Formula; Symmetry; Method; Calculated Eg [eV]; measured
AlB2-type scandium diboride; P6/mmm; r2SCAN; 0.0; band gap 0 eV (a metal, no gap)